[HSE06] P on Si's site with added H near the interface of SiO2 on Si0.75Ge0.25(001) strained to Si, 3.5 Å into the Si0.75Ge0.25 from interface 1 (remark: one site in one model; the passivant doesn't stay bonded at the defect; not checked against measurements): binding energy of H referenced to interstitial H (8.3 Å into Si0.75Ge0.25), Fermi energy at the VBM of Si0.75Ge0.25, positive = bound = -0.09 eV, E_b (positive = bound) vs. H_i at 8.3 Å depth in Si0.75Ge0.25, E_F = (E_V + E_C)/2 of Si0.75Ge0.25 = 0.64 eV, binding energy of H (positive for bound) referenced to the H interstitial 8.3 Å deep in Si0.75Ge0.25, E_F at the conduction-band minimum of Si0.75Ge0.25 = 0.64 eV